Calculated properties

With HSE06, we obtain for BeHgC2N4 in C222 a calculated lowest direct bandgap of 3.701 eV.

Calculations on Al2InAs3 in Cmc2_1 (uniaxial [001] strain of -0.75%) with r²SCAN yield a calculated lowest direct bandgap of 1.744 eV.

With WC, we obtain for ScTaO4 in Cmmm (+2% uniaxial strain along [010], other dimensions held) a calculated lowest direct bandgap of 2.626 eV.

With rev-vdW-DF2, we obtain for Li2SnBr6 in P-31m a calculated lowest direct bandgap of 1.557 eV.

With HSE06, we obtain for NbSe2 (niobium diselenide) in I4_1/a a calculated lowest direct bandgap of 0.541 eV.

Calculations on GeSc4Se7 in P-3m1 (uniaxial [11-20] strain of +1.5%) with M08-HX yield a calculated lowest direct bandgap of 4.003 eV.

With r2SCAN+rVV10, we obtain for SiH3BrClF in Pnma a calculated lowest direct bandgap of 2.569 eV.

With GGA-PBEsol, we obtain for CdZn4S2Se3 in Imm2 a calculated lowest direct bandgap of 1.153 eV.

With HSE06, we obtain for Hg3Zn3S2Se4 in Cm a calculated lowest direct bandgap of 1.113 eV.

Calculations on YBiO4 in I4_1/amd (-0.8% equibiaxial strain in (001)) with LDA yield a calculated lowest direct bandgap of 0.935 eV.

Calculations on HfZr2S2Se4 in P3m1 with HSE06+D3(BJ) yield a calculated lowest direct bandgap of 1.758 eV.

With HSE06, we obtain for Pb2Hg2SSe3 in P3m1 a calculated lowest direct bandgap of 1.077 eV and a hole effective mass (harmonic mean over directions) of 0.559 m_0.

With LDA, we obtain for Si4H8N2S2 in C2/c (-2% equibiaxial strain in (100)) a calculated lowest direct bandgap of 3.360 eV.

With HSE06, we obtain for YTeF in P63/mmc (+3.6% uniaxial strain along [11-20]) a calculated lowest direct bandgap of 1.762 eV, a strain energy per atom of 6.231 meV atom⁻¹ and a σ_uniaxial (tensile > 0) of 2.256 GPa.

With GW (G0W0@r2SCAN), we obtain for ordered AlP0.5As0.5 in R3m (-2.4% equibiaxial strain in (10-10)) a calculated lowest direct bandgap of 2.953 eV.

Calculations on SiSb4Se7 in P-3m1 with BEEF-vdW yield a calculated lowest direct bandgap of 0.466 eV.